Formula	Symmetry	Case	Functional	Result
Ru₃Mo₃Ni₂	P4mm, No. 99	constrained to the W₃Mo₃Ni₂ lattice	r2SCAN	mean nearest-neighbour distance 2.621 Å; ⟨dNN⟩ (Ru site, 12-fold coordination) 2.703 Å
CoSn4	P4/nbm	-0.5% biaxial strain in the (001) plane	PBEsol	computed band gap Eg 0.00 eV
CdPd₅Zn₂	P4/mmm, No. 123	-	PBEsol	enthalpy of formation -0.40 eV per atom
Hg₄SSe₂Te	I4̄2m, No. 121	-	PBEsol	enthalpy of formation -0.21 eV per atom